{"formula": "HfZr4CN4", "sg": "R-3m, #166", "case": "ε_[0001] = +4.5%, uniaxial", "xc": "DFT (LDA)", "lattice parameter a [Å]": 3.173, "cell length c [Å]": 41.12, "calculated density [g/cm^3]": 8.493, "mean nearest-neighbour distance [Å]": 2.271, "minimum distance from Hf to its nearest neighbors [Å]": 2.246, "longest Hf–X distance (X = first-shell neighbor) [Å]": 2.246}
{"formula": "FeCoNi", "sg": "Imm2, #44", "xc": "DFT-PBE", "lattice parameter a [Å]": 2.474, "unit cell dimension b [Å]": 3.577, "cell length c [Å]": 7.574, "calculated density [g/cm^3]": 8.595, "mean nearest-neighbour distance [Å]": 2.474, "minimum distance from Fe to its nearest neighbors [Å]": 2.474}
{"formula": "In3Ga", "sg": "Cmmm, #65", "case": "-3% (100) biaxial strain", "xc": "DFT-r2SCAN", "lattice parameter a [Å]": 6.601, "unit cell dimension b [Å]": 9.304, "cell length c [Å]": 3.125, "calculated density [g/cm^3]": 7.167, "mean nearest-neighbour distance [Å]": 3.125, "minimum distance from In to its nearest neighbors [Å]": 3.125}
{"formula": "GdAl3C3", "sg": "P6_3/mmc, #194", "xc": "PBE+U", "lattice parameter a [Å]": 3.451, "cell length c [Å]": 17.46}
{"formula": "InGa3Te4", "sg": "P3m1, #156", "case": "-1.6% (0001) biaxial strain", "xc": "PBE+D3(BJ)", "lattice parameter a [Å]": 4.067, "cell length c [Å]": 16.97, "calculated density [g/cm^3]": 5.701, "mean nearest-neighbour distance [Å]": 2.617, "minimum distance from In to its nearest neighbors [Å]": 2.604, "longest In–X distance (X = first-shell neighbor) [Å]": 2.800}
{"formula": "Pb2SSe", "sg": "R-3m", "case": "+4.5% uniaxial strain along [0001]", "xc": "DFT-PBE", "lattice parameter a [Å]": 4.254, "cell length c [Å]": 22.10, "calculated density [g/cm^3]": 7.558, "mean nearest-neighbour distance [Å]": 3.050, "minimum distance from Pb to its nearest neighbors [Å]": 3.030, "longest Pb–X distance (X = first-shell neighbor) [Å]": 3.110}
{"formula": "MnFeCo2Ni4", "sg": "Pmm2, #25", "xc": "DFT-PBE", "lattice parameter a [Å]": 3.574, "unit cell dimension b [Å]": 4.997, "cell length c [Å]": 5.026, "calculated density [g/cm^3]": 8.573, "mean nearest-neighbour distance [Å]": 2.485, "minimum distance from Co to its nearest neighbors [Å]": 2.469}
{"formula": "MnFePtNi9", "sg": "P4mm, #99", "xc": "DFT-PBE", "lattice parameter a [Å]": 3.593, "cell length c [Å]": 10.77, "calculated density [g/cm^3]": 9.960, "mean nearest-neighbour distance [Å]": 2.512, "minimum distance from Fe to its nearest neighbors [Å]": 2.491, "longest Fe–X distance (X = first-shell neighbor) [Å]": 2.540}
{"formula": "Na3HF2", "sg": "C2/m", "case": "+0.8% uniaxial strain along [100]", "xc": "DFT-PBE", "lattice parameter a [Å]": 10.68, "unit cell dimension b [Å]": 4.720, "cell length c [Å]": 6.692, "calculated density [g/cm^3]": 2.244, "mean nearest-neighbour distance [Å]": 2.352, "minimum distance from F to its nearest neighbors [Å]": 2.346}
{"formula": "TaVN2", "sg": "P-6", "xc": "DFT-PBEsol", "lattice parameter a [Å]": 5.040, "cell length c [Å]": 5.633, "calculated density [g/cm^3]": 10.45, "mean nearest-neighbour distance [Å]": 1.975}
{"formula": "MgCdSSe", "sg": "Pmm2", "case": "-3% biaxial strain in the (001) plane", "xc": "DFT-PBEsol", "lattice parameter a [Å]": 4.038, "unit cell dimension b [Å]": 4.045, "cell length c [Å]": 6.076, "calculated density [g/cm^3]": 4.144, "mean nearest-neighbour distance [Å]": 2.490, "minimum distance from Se to its nearest neighbors [Å]": 2.544}
{"formula": "AlBN2", "sg": "P-3m1, #164", "xc": "rev-vdW-DF2", "lattice parameter a [Å]": 2.875, "cell length c [Å]": 13.85, "calculated density [g/cm^3]": 2.206, "mean nearest-neighbour distance [Å]": 1.660}
{"formula": "PbSiC2", "sg": "Pmm2", "case": "at 1 GPa", "xc": "rev-vdW-DF2", "lattice parameter a [Å]": 2.679, "unit cell dimension b [Å]": 3.132, "cell length c [Å]": 7.379, "calculated density [g/cm^3]": 6.954, "mean nearest-neighbour distance [Å]": 1.899, "minimum distance from C to its nearest neighbors [Å]": 1.506}
{"formula": "WC-type MoC", "expt.": "a = 2.901 Å (γ, hexagonal), density = 8.7 g/cm³ (γ, hexagonal)", "xc": "DFT-PBEsol", "lattice parameter a [Å]": 2.890, "cell length c [Å]": 2.807, "calculated density [g/cm^3]": 8.826, "mean nearest-neighbour distance [Å]": 2.181}
{"formula": "L12 Pt3Ni", "xc": "DFT-PBEsol", "lattice parameter a [Å]": 3.824, "calculated density [g/cm^3]": 19.12, "mean nearest-neighbour distance [Å]": 2.704}
{"formula": "BaCaSn2O6", "sg": "P4/mmm", "case": "-0.8% biaxial strain in the (001) plane", "xc": "DFT (LDA)", "lattice parameter a [Å]": 4.007, "cell length c [Å]": 8.104, "calculated density [g/cm^3]": 6.520, "mean nearest-neighbour distance [Å]": 2.167, "minimum distance from O to its nearest neighbors [Å]": 1.990, "longest O–X distance (X = first-shell neighbor) [Å]": 2.062}